First-principles data

formula	symmetry	theory	elastic tensor component C33 [GPa]	elastic tensor component C44 [GPa]	VRH Poisson's ratio	Vickers hardness (empirical model) [GPa]	longitudinal sound speed in the polycrystalline material [km/s]	vt (polycrystal) [km/s]
ordered Ga0.2Al0.8N	No. 82	DFT-PBEsol	284.7	173.8	0.255	17.56	9.578	5.489